When Sm-doped m-Hf0.5Zr0.5O2 (P21/c), 18.8 cat% Sm, with 4.69% compensating O vacancies (0 GPa, Hf13Zr13Sm6O61 quasirandom supercell, single configuration) is calculated with r²SCAN+rVV10 (remark: not checked against measurements), the Hill bulk modulus is 180 GPa and the Hill shear modulus is 81 GPa.